- scheelite-type NaTcO$_{4}$: r²SCAN ε$_{elec}$ from r2SCAN 3.17
- Ca$_{3}$AlAs$_{3}$ (Pnma): a fit to the RPA's screening (on r2SCAN's bands) range-separation parameter of the model dielectric function 1.19 Å⁻¹
- Bi6Ti3WO18 (P1): HSE06 computed minimum direct band gap 3.75 eV, computed band gap with SOC 3.51 eV
- TlMgBr$_{3}$ (Cmcm): r²SCAN theoretical density 5.40 g/cm3, energy relative to competing phases 16 meV per atom, cohesive energy 2.97 eV/atom
- Al$_{4}$C$_{2}$SeS (I$\bar{4}$), (1 0 1) surface: r²SCAN surface energy 1.5 J m-2
- ZrPd$_{6}$Bi (P4/mmm), (1 1 2) surface: r2SCAN+rVV10 surface energy 1.6 J m-2
- Cu$_{2}$Nb$_{8}$O$_{21}$ (C2/m): r²SCAN E$_{form}$ -2.6 eV/atom
- MnCdSb (P4/nmm): r²SCAN elongation of the equilibrium crystal habit 1, Wulff shape flatness 1.08, area fraction of the dominant facet family in the Wulff shape 49 %, weighted surface energy of the Wulff shape 0.551 J m-2, E$_{form}$ (5 nm NP) -0.020 eV/atom, sphericity of the equilibrium crystal shape 0.93